Calculated properties

| formula | space group | theory | free path beyond which half of the heat is carried at 300 K by the Boltzmann equation in r2SCAN+U [nm] | share of the heat-carrying phonons' scattering that is by four-phonon collisions at 300 K by the Boltzmann equation in r2SCAN+U [%] |
|---|---|---|---|---|
| Fe1 Na1 O4 Pt1 | Pmc2₁ | r2SCAN+U | 36.1 | 6.3 |